Pt2In2Pb [P63/mmc], (10-10) surface by RPBE -> E_ad of C using RPBE 3.63 eV, energy of adsorption of CH3 (GGA-RPBE) 0.96 eV, energy of adsorption of C minus that of CH3 using the Hammer–Hansen–Nørskov revised PBE (RPBE) functional 2.67 eV
(10-11)-oriented hexagonal NiScP surface [#187] by RPBE -> E_ad of C using RPBE 1.92 eV
(1 0 1)-oriented orthorhombic Cu3Pd2Gd surface [#44] by RPBE -> E_ad of C using RPBE 3.11 eV
Mo2As3 [C2/m], (100) surface by RPBE -> E_ad of C using RPBE 3.20 eV, E_ad of O using RPBE 0.70 eV, difference in energy of adsorption (C minus O) at the GGA-RPBE level 2.49 eV
(1 1 1)-oriented Cr23C6-type Ni23B6 surface by RPBE -> E_ad of C using RPBE 1.25 eV, E_ad of O using RPBE 0.11 eV, difference in energy of adsorption (C minus O) at the GGA-RPBE level 1.14 eV
(0 0 1)-oriented tetragonal AuNiHo2Sb2 surface [#115] by RPBE (remark: relaxed again to a volume 9% larger than its try's) -> E_ad of C using RPBE 3.76 eV, energy of adsorption of CH3 (GGA-RPBE) 0.54 eV, energy of adsorption of C minus that of CH3 using the Hammer–Hansen–Nørskov revised PBE (RPBE) functional 3.22 eV
Ni2SbTe2 [P63mc], (0001) surface by RPBE -> E_ad of C using RPBE 4.52 eV, energy of adsorption of CH3 (GGA-RPBE) 1.06 eV, energy of adsorption of C minus that of CH3 using the Hammer–Hansen–Nørskov revised PBE (RPBE) functional 3.46 eV
(0 0 1)-oriented tetragonal Fe2LaP2 surface [#139] by RPBE -> E_ad of C using RPBE 2.62 eV, E_ad of O using RPBE -1.66 eV, difference in energy of adsorption (C minus O) at the GGA-RPBE level 4.28 eV
(1 0 0)-oriented cubic Ni4MgLa surface [#216] by RPBE -> E_ad of C using RPBE 2.03 eV
(0 0 1)-oriented tetragonal Fe2ThGe2 surface [#139] by RPBE -> E_ad of C using RPBE 3.03 eV, E_ad of O using RPBE -1.80 eV, difference in energy of adsorption (C minus O) at the GGA-RPBE level 4.83 eV
(0 1 1)-oriented orthorhombic Cu4U3Ge4 surface [#71] by RPBE -> E_ad of C using RPBE 2.25 eV
(1 1 0)-oriented half-Heusler CoZrSb surface by RPBE -> E_ad of C using RPBE 2.72 eV, energy of adsorption of CH3 (GGA-RPBE) 0.00 eV, energy of adsorption of C minus that of CH3 using the Hammer–Hansen–Nørskov revised PBE (RPBE) functional 2.72 eV
(2 1 0)-oriented orthorhombic NiMoSi surface [#62] by RPBE -> E_ad of C using RPBE 2.30 eV, E_ad of O using RPBE -0.62 eV, difference in energy of adsorption (C minus O) at the GGA-RPBE level 2.92 eV
(11-21)-oriented hexagonal AlNiTb surface [#189] by RPBE -> E_ad of C using RPBE 2.07 eV
(1 0 1)-oriented tetragonal iron disilicide surface by RPBE -> E_ad of C using RPBE 2.67 eV, E_ad of O using RPBE -0.60 eV, difference in energy of adsorption (C minus O) at the GGA-RPBE level 3.27 eV
(0 0 1)-oriented tetragonal Ga11Re10Si9 surface [#75] by RPBE -> E_ad of C using RPBE 2.55 eV, E_ad of O using RPBE 0.41 eV, difference in energy of adsorption (C minus O) at the GGA-RPBE level 2.14 eV
(0 0 1)-oriented tetragonal ZnCoGe surface [#129] by RPBE -> E_ad of C using RPBE 3.59 eV, energy of adsorption of CH3 (GGA-RPBE) 0.60 eV, energy of adsorption of C minus that of CH3 using the Hammer–Hansen–Nørskov revised PBE (RPBE) functional 2.98 eV
(0001)-oriented rhombohedral In4Pt6B surface [#166] by RPBE -> E_ad of C using RPBE 4.03 eV, energy of adsorption of CH3 (GGA-RPBE) 0.80 eV, energy of adsorption of C minus that of CH3 using the Hammer–Hansen–Nørskov revised PBE (RPBE) functional 3.23 eV
Re4Ga5Si3 [P4mm], (001) surface by RPBE -> E_ad of C using RPBE 2.40 eV, E_ad of O using RPBE 0.38 eV, difference in energy of adsorption (C minus O) at the GGA-RPBE level 2.03 eV
(10-12)-oriented hexagonal NiLaP surface [#194] by RPBE -> E_ad of C using RPBE 2.97 eV
(1 0 0)-oriented orthorhombic Ga3Ni2Eu surface [#63] by RPBE -> E_ad of C using RPBE 2.52 eV
(10-10)-oriented trigonal Sn2AgPd surface [#164] by RPBE -> E_ad of C using RPBE 4.13 eV, energy of adsorption of CH3 (GGA-RPBE) 0.85 eV, energy of adsorption of C minus that of CH3 using the Hammer–Hansen–Nørskov revised PBE (RPBE) functional 3.28 eV
(11-20)-oriented hexagonal BiPt2Sb surface [#187] by RPBE -> E_ad of C using RPBE 3.50 eV, energy of adsorption of CH3 (GGA-RPBE) 1.11 eV, energy of adsorption of C minus that of CH3 using the Hammer–Hansen–Nørskov revised PBE (RPBE) functional 2.39 eV
(0 0 1)-oriented ThCr2Si2-type Co2PrP2 surface by RPBE -> E_ad of C using RPBE 3.23 eV